Computed values

Q: What does RPBE give for a silicon dangling bond with three oxygen back bonds near the interface between SiO2 and Si(001) (model 2) (2.6 Å into the amorphous SiO2 from interface 1, total charge 0, reaction: Si• + H2S → Si-SH + H) (remark: one path at one site in one model; the bonds that change differ from those named; the released atom ends up bonded, not free; not checked against measurements)?
A: The TS energy referenced to the separated reactants, neutral dangling bond and gas-phase H2S is 1.84 eV and the energy change from the isolated neutral dangling bond and gaseous H2S to the final state is 0.65 eV.